1. non-crystalline HfO2 with 6.7 surface OH groups per square nanometer, reaction C7H18NO3Si* + H* → C7H19NO3Si at a full inhibitor layer of (3-aminopropyl)triethoxysilane (bound by APTES + H* → SiC7H18NO2* + C2H6O; 1.7 per nm²), 1.19 nm² cell: r²SCAN+rVV10 (remark: one patch of a glass that a learned potential made; the reference surface relaxed to a lower form) Bader partial charge on the reacting H atom in the transition-state structure 0.63 e, Bader partial charge on the reacting N atom in the transition-state structure -1.11 e